Computed values

NiMnP [Pnma], (010) surface, 6.9 Å thick film / PET-OMat-S (machine-learned potential) / specific surface energy 1.7 J/m2
SnZnLi3 [R3m], (11-20) surface, 9.1 Å thick film / GGA-PBEsol / specific surface energy 0.9 J/m2
InGaAs2 [Pmn21], (100) surface, 4.1 Å film / PET-OMat-S (machine-learned potential) / specific surface energy 0.4 J/m2
TiZrN [Cmmm], (010) surface, 15.4 Å thick film / DFT-LDA (remark: doubtful: it includes the strain energy of another functional's geometry) / specific surface energy 2.8 J/m2
TaRu [R-3m], (11-20) surface, 4.4 Å film / GGA-PBEsol / specific surface energy 2.7 J/m2
4H-ZnS [P63mc], (10-10) surface, 10.0 Å thick film / Stillinger-Weber (force field) / specific surface energy 1.0 J/m2
Al6NbTa [C2/m], (010) surface, 7.7 Å thick film / optB88-vdW (remark: doubtful: it includes the strain energy of another functional's geometry) / specific surface energy 2.0 J/m2
face-centered cubic Ba, (111) surface, 3.6 Å thick film / PET-OMat-S (machine-learned potential) / specific surface energy 0.3 J/m2
PbGeSSe [Pmn21], (100) surface, 8.0 Å thick film / DFT-LDA (remark: doubtful: it includes the strain energy of another functional's geometry) / specific surface energy 0.4 J/m2
GeSiN2O [P21], (100) surface, 9.6 Å thick film / GGA-PBEsol / specific surface energy 1.7 J/m2
Ga2InSb3 [P3m1], (11-20) surface, 4.4 Å thick film / PET-OMat-S (machine-learned potential) / specific surface energy 0.3 J/m2
FeB-type ZrGe, (100) surface, 7.1 Å thick film / SevenNet-0 (machine-learned potential) / specific surface energy 1.8 J/m2
TiZrSr2O6 [I4/m], (100) surface, 11.2 Å thick film / GGA-PBE (remark: doubtful: it includes the strain energy of another functional's geometry) / specific surface energy 1.0 J/m2
AlGaInBSb4 [Cm], (010) surface, 8.5 Å thick film / r²SCAN (remark: doubtful: it includes the strain energy of another functional's geometry) / specific surface energy 0.4 J/m2
CuAgAs2S2 [Pmn21], (100) surface, 5.8 Å thick film / PET-OMat-S (machine-learned potential) / specific surface energy 0.3 J/m2
MoW3Ta2 [Cmm2], (010) surface, 4.5 Å thick film / optB88-vdW (remark: doubtful: it includes the strain energy of another functional's geometry) / specific surface energy 3.0 J/m2